Cu1 Rh2 S4 [I4_1/amd], neutral S vacancy (V_S), 28-atom simulation cell
functional: PBE
average displacement of first-nearest-neighbor atoms away from the defect site: 0.167 Å
maximum host-atom displacement: 0.502 Å

Hf3 S4 Se4 Ti1 [P3m1], neutral S-on-Se antisite (S_Se) (site 1 of 4), 48-atom simulation cell
functional: PBE+D3(BJ)
average displacement of first-nearest-neighbor atoms away from the defect site: -0.024 Å
maximum host-atom displacement: 0.026 Å

C1 Hf4 N3 [Pm-3m], neutral C-on-N antisite (C_N), 32-atom simulation cell
functional: r2SCAN
average displacement of first-nearest-neighbor atoms away from the defect site: -0.024 Å
maximum host-atom displacement: 0.030 Å

CuAl2-type CrSb2 [I4/mcm], neutral Sb vacancy, 24-atom cell
functional: PBE
average displacement of first-nearest-neighbor atoms away from the defect site: 0.108 Å
maximum host-atom displacement: 0.162 Å

NaH [Fm-3m], neutral Na vacancy, 32-atom cell
functional: PBEsol
average displacement of first-nearest-neighbor atoms away from the defect site: 0.166 Å
maximum host-atom displacement: 0.166 Å

InAlN2 [Cm], neutral In vacancy (site 1 of 3), 36-atom cell
functional: PBEsol
average displacement of first-nearest-neighbor atoms away from the defect site: 0.120 Å
maximum host-atom displacement: 0.231 Å

I1 La1 O1 [P4/nmm], neutral O vacancy (V_O), 24-atom simulation cell
functional: PBEsol
average displacement of first-nearest-neighbor atoms away from the defect site: 0.069 Å
maximum host-atom displacement: 0.070 Å

Ge4 Si3 Sn1 [R3m], neutral Sn vacancy (V_Sn), 32-atom simulation cell
functional: PBEsol
average displacement of first-nearest-neighbor atoms away from the defect site: -0.475 Å
maximum host-atom displacement: 0.631 Å

As1 Ga1 In3 N3 [P3m1], neutral N vacancy (V_N) (next to 3 Ga and 1 In), 32-atom simulation cell
functional: r2SCAN
average displacement of first-nearest-neighbor atoms away from the defect site: -0.006 Å
maximum host-atom displacement: 0.447 Å

In4P3Sb [P3m1], neutral In vacancy (site 3 of 4), 32-atom cell
functional: PBE
average displacement of first-nearest-neighbor atoms away from the defect site: -0.126 Å
maximum host-atom displacement: 0.175 Å

HfSSe [P3m1], neutral S vacancy, under +1.5% of biaxial strain in the (0001) plane, 27-atom cell
functional: PBE+D3(BJ)
average displacement of first-nearest-neighbor atoms away from the defect site: 0.343 Å
maximum host-atom displacement: 0.343 Å

spinel ZnIn2O4, neutral In vacancy (V_In), 28-atom simulation cell
functional: PBE
average displacement of first-nearest-neighbor atoms away from the defect site: 0.190 Å
maximum host-atom displacement: 0.216 Å

Cd1 Li2 O4 Si1 [C2/m], neutral O vacancy (V_O) (5-fold site), 24-atom supercell, -2.4% in-plane biaxial strain, (001)-oriented in the ordered crystal's frame
functional: PBEsol
average displacement of first-nearest-neighbor atoms away from the defect site: 0.083 Å
maximum host-atom displacement: 0.795 Å

InSb-IV [Cmcm], neutral In vacancy (V_In) (site 2 of 2), 24-atom simulation cell
functional: PBEsol
average displacement of first-nearest-neighbor atoms away from the defect site: -0.033 Å
maximum host-atom displacement: 3.043 Å

Ga1 In1 O4 Zn1 [R3m], neutral O vacancy (V_O) (next to 1 Ga and 3 In), 28-atom simulation cell
functional: PBE
average displacement of first-nearest-neighbor atoms away from the defect site: 0.009 Å
maximum host-atom displacement: 0.164 Å

MgZn2S2Se [P3m1], neutral Mg vacancy, 24-atom cell
functional: PBE
average displacement of first-nearest-neighbor atoms away from the defect site: -0.053 Å
maximum host-atom displacement: 0.102 Å